DFT results

TaTi in Cmmm, no. 65 was studied in PBEsol, where its lattice parameter a equals 3.231 angstrom, its b equals 4.596 angstrom, its lattice parameter c equals 4.595 angstrom, its crystal density equals 11.14 g/cm³, its mean nearest-neighbour distance equals 2.809 angstrom and its separation of the closest pair of atoms equals 2.809 angstrom.
TaTiSi2 in Immm, no. 71 was studied in PET-OMat-S (machine-learned potential), where its average volume per atom equals 15 A^3/atom.
Within PBE+D3(BJ), neutral Bi on the Sb site in a sheet of BiSnSbTe4 (28 atoms per supercell) is found to have an EA of 4.2 eV.
The (001) surface of C49 HfSi2 in Cmcm (9.1 Å film) was studied in PBEsol, where its WF equals 4.4 eV. When HfSi2 (Cmcm) is measured, the work function is 4.51 eV (298 K).
Within r2SCAN+D3(BJ), a nanosheet of ordered MoS1.5Te0.5 in Cm, no. 8 (number of layers: 2) is found to have a hole effective mass (harmonic mean over directions) of 1.661 m_e.
an ordered Mg0.5Zn0.5S0.5Se0.5(11-20) slab in P3m1, no. 156 (4.1 Å thick layer) was studied in SCAN, where its ionization potential (IP) equals 6.6 eV.
a manganese ditelluride(001) slab in Pa-3, no. 205 (6.4 Å thick layer) was studied in PBE, where its E_surf equals 0.2 J m-2.
InGaScAlO6 in Cm was studied in r²SCAN (remark: doubtful: it includes the strain energy of another functional's geometry), where its energy of mixing ΔE_mix (reference states: InGaAl2O6 and InGaSc2O6, both in space group Cm) equals 82.54 meV per atom.
The (111) surface of Ti in Fm-3m (4.7 Å film) was studied in LDA (remark: doubtful: it includes the strain energy of another functional's geometry), where its E_surf equals 1.9 J m-2. Measurements on Ti (phase not stated) find a mean surface energy of 1.7 J/m² (high temperature, printed temperature unit doubtful).
Within PBEsol, neutral interstitial Li in ordered Hf0.75Zr0.25O2 in P2/m, no. 10 (relative to the pure elements, supercell of 24 atoms) is found to have a ΔE_f of 0.1 eV.
A (110) slab of magnesium chromate(VI) in I41/amd, no. 141 (4.7 Å thick layer) was studied in r²SCAN (remark: doubtful), where its E_surf equals 0.7 J m-2.
Within PBEsol, the (11-20) surface of W2CO in P3m1 (7.3 Å film) is found to have an ionization potential (IP) of 4.6 eV.